Simulation summary

formula	symmetry	theory	middle plasma frequency divided by the lowest
barium palladium bismuth sulfide (Ba3Pd2Bi2S)	P63/mmc	GGA-PBEsol	13.6